Calculated properties

formula, space group, case, experiment, functional, remark, result
rhombohedral ordered Rb₂Se₀.₅Te₀.₅, #166, -, -, DFT (LDA), -, effective mass of electrons 0.29 mₑ
orthorhombic PdSe₂F, #20, "ε_[100] = +3%, uniaxial", -, r²SCAN+rVV10, -, mean atomic volume 18.9 Å³/atom
orthorhombic CsRbAuBi, #40, -, -, DFT (r2SCAN), -, effective mass of electrons 0.23 mₑ
orthorhombic MoPt, #51, "ε_[001] = -1%, uniaxial", -, PBEsol+DMFT, -, theoretical band gap Eg 0.00 eV
Cs2InGaH4, Amm2, -, -, HISS, -, theoretical minimum vertical band gap 1.704 eV
trigonal ordered In₀.₂₅Ga₀.₇₅P, #156, "biaxial ε∥ = -3.6%, (101̄0) plane", -, PET-OMat-S (machine-learned potential), -, ΔE vs. the undeformed cell 28.16 meV atom⁻¹; mean biaxial stress (tension positive) -5.839 GPa
orthorhombic AgAuCuSbTe₄, #16, -, -, DFT (r2SCAN), without LO-TO splitting, highest Γ-point phonon frequency 151 cm^-1
hexagonal lead monoxide (PbO), #186, -, "PbO (α-PbO litharge, tetragonal, P4/nmm): band gap 1.92 eV", hybrid DFT (HSE06), -, theoretical band gap Eg 2.38 eV
rhombohedral TaRh₃, #166, -, -, DFT (r2SCAN), -, density of states N(E) averaged over approximately EF ± 0.4 eV 0.544 states/eV per atom
trigonal AsSeCl, #156, "biaxial ε∥ = +3%, (0001) plane", -, vdW-DF-C09, -, ΔE vs. the undeformed cell 12.58 meV atom⁻¹; mean biaxial stress (tension positive) 2.800 GPa
hexagonal Na₂LiAs, #194, -, -, hybrid DFT (HSE06), -, formation energy from the elements -0.59 eV per atom
hexagonal VIr₃, #194, -, -, DFT (r2SCAN), -, formation energy from the elements -0.55 eV per atom